Calculations on the Ti-Ti pair (Ti on Al's site) in CuAl2 (I4/mcm) (θ phase structure, 96-site supercell, 5.04 Å apart, on lattice sites 4.74 Å apart, sharing 1 host neighbour) with r²SCAN (remark: not checked against measurements; may not be converged with the k-mesh) yield a binding energy (positive for attraction) of 0.006 eV.
Calculations on one Bi atom on a perfect GaS monolayer without a substrate with RPBE on r2SCAN+rVV10 geometries (remark: the same calculation in r2SCAN+rVV10 missed its lab check) yield a binding strength at the deepest site, measured from the isolated atom (positive if bound) of -0.09 eV and an energy at the top of the pass-through barrier, relative to the atom far from the sheet of 3.67 eV.
Calculations on one selenium atom on suspended monolayer 1H-WS2 with a single top-side sulfur vacancy with r2SCAN+rVV10 (remark: barely checked against measurements) yield an energy released on binding the free atom at its most stable site of 5.32 eV.
Calculations on 1T-PtS2 monolayer, free-standing, with adjacent upper-face and lower-face S vacancies at minimum separation and one Rh atom with HSE06+rVV10 on r2SCAN+rVV10 geometries (remark: the same calculation in r2SCAN+rVV10 missed its lab check; the empty opening is metastable) yield a binding strength at the deepest site, measured from the isolated atom (positive if bound) of 4.62 eV, an energy at the top of the pass-through barrier, relative to the atom far from the sheet of -2.53 eV, a ΔE at the most stable site, relative to an adatom on the defect-free sheet of -2.12 eV and an energy change from an adatom on the pristine sheet to the transition state for crossing the sheet of -0.03 eV.
With r²SCAN, we obtain for the W-Cl complex formed by replacing two Cu atoms with one W and one Cl in cubic copper (Fm-3m, No. 225) (108 atoms in the defect-free supercell) (remark: this method missed its lab check on indium's pairs in Cu and Ag) a binding energy of the lowest-energy configuration found (positive = attractive) of 0.099 eV.
With HSE06+rVV10 on r2SCAN+rVV10 geometries, we obtain for isolated Rh atom on defective free-standing ML GaSe (one V_Se, upper face) (remark: the same calculation in r2SCAN+rVV10 missed its lab check) a binding strength at the deepest site, measured from the isolated atom (positive if bound) of 6.40 eV, an energy at the top of the pass-through barrier, relative to the atom far from the sheet of -2.52 eV, a ΔE at the most stable site, relative to an adatom on the defect-free sheet of -3.99 eV and an energy change from an adatom on the pristine sheet to the transition state for crossing the sheet of -0.11 eV.
Calculations on single K adatom on a free-standing pristine 1H-MoSe2 monolayer with r2SCAN+rVV10 (remark: this method missed its lab check) yield a binding strength at the deepest site, measured from the isolated atom (positive if bound) of 1.61 eV, an energy at the top of the pass-through barrier, relative to the atom far from the sheet of 6.39 eV, a relative energy of the deepest site (zero: K atom in its bulk) of -0.69 eV and a ΔETS for passing through the sheet (ref. bulk K) of 7.31 eV.
With r2SCAN+rVV10, we obtain for one Ag atom on free-standing monolayer GaSe with one Se vacancy in the upper face (remark: this method missed its lab check) a binding strength at the deepest site, measured from the isolated atom (positive if bound) of 2.40 eV, an energy at the top of the pass-through barrier, relative to the atom far from the sheet of -0.45 eV, a relative energy of the deepest site (zero: Ag atom in its bulk) of 0.77 eV, a ΔETS for passing through the sheet (ref. bulk Ag) of 2.71 eV, a ΔE at the most stable site, relative to an adatom on the defect-free sheet of -1.76 eV and an energy change from an adatom on the pristine sheet to the transition state for crossing the sheet of 0.19 eV.
With r2SCAN+rVV10, we obtain for one Zr atom on free-standing graphene with a six-atom hole (one ring) whose 6 rim atoms each carry one F (remark: this method missed its lab check; a lower state that displaces an atom of the sheet isn't counted) a binding strength at the deepest site, measured from the isolated atom (positive if bound) of 2.21 eV, a relative energy of the deepest site (zero: Zr atom in its bulk) of 3.75 eV and a ΔE at the most stable site, relative to an adatom on the defect-free sheet of -0.35 eV.
Calculations on one Ti atom on free-standing pristine monolayer 1H-MoS2 with r2SCAN+rVV10 (remark: this method missed its lab check; a lower state that displaces an atom of the sheet isn't counted) yield a binding strength at the deepest site, measured from the isolated atom (positive if bound) of 2.44 eV and a relative energy of the deepest site (zero: Ti atom in its bulk) of 2.43 eV.
Calculations on the N_i-O_i defect pair in cubic rhodium (Fm-3m, No. 225) (108 atoms in the defect-free supercell) with r²SCAN (remark: not checked against measurements) yield a binding energy of the lowest-energy configuration found (positive = attractive) of 0.213 eV.
With RPBE on r2SCAN+rVV10 geometries, we obtain for one Cr atom on free-standing monolayer 1H-MoS2 with a 21.8° tilt boundary of pentagons and heptagons, with Mo-Mo bonds (remark: the same calculation in r2SCAN+rVV10 missed its lab check) a binding strength at the deepest site, measured from the isolated atom (positive if bound) of 2.73 eV, an energy at the top of the pass-through barrier, relative to the atom far from the sheet of -1.99 eV, a ΔE at the most stable site, relative to an adatom on the defect-free sheet of -1.90 eV and an energy change from an adatom on the pristine sheet to the transition state for crossing the sheet of -1.16 eV.
Calculations on free-standing h-BN monolayer with one B vacancy and one Rh adatom, at 6% biaxial tensile strain with RPBE on r2SCAN+rVV10 geometries (remark: the same calculation in r2SCAN+rVV10 missed its lab check) yield a binding strength at the deepest site, measured from the isolated atom (positive if bound) of 7.94 eV, an energy at the top of the pass-through barrier, relative to the atom far from the sheet of -6.73 eV, a ΔE at the most stable site, relative to an adatom on the defect-free sheet of -6.88 eV and an energy change from an adatom on the pristine sheet to the transition state for crossing the sheet of -5.68 eV.
Calculations on one W atom on free-standing pristine monolayer InSe with r2SCAN+rVV10 (remark: this method missed its lab check) yield a binding strength at the deepest site, measured from the isolated atom (positive if bound) of 3.60 eV, an energy at the top of the pass-through barrier, relative to the atom far from the sheet of -1.06 eV, a relative energy of the deepest site (zero: W atom in its bulk) of 4.76 eV and a ΔETS for passing through the sheet (ref. bulk W) of 7.30 eV.
Calculations on Al on one Mo site paired with F displaced from the center of a second, vacant Mo site in cubic molybdenum (Im-3m, No. 229) (108-site supercell, pair separation 3.33 Å, lattice-site separation 2.73 Å, 1 common host neighbor, F coordinated by 5 Mo) with RPBE on rescaled r2SCAN geometries (remark: the same calculation in r2SCAN missed its lab check on indium's pairs in Cu and Ag; may include binding to the vacancy beside F; may not be converged with the k-mesh) yield a binding energy (positive for attraction) of 0.040 eV.
With RPBE on r2SCAN+rVV10 geometries, we obtain for isolated Ti atom on defective free-standing ML GaSe (one V_Se, upper face) (remark: the same calculation in r2SCAN+rVV10 missed its lab check; a lower state that displaces an atom of the sheet isn't counted) a binding strength at the deepest site, measured from the isolated atom (positive if bound) of 4.36 eV and a ΔE at the most stable site, relative to an adatom on the defect-free sheet of -3.38 eV.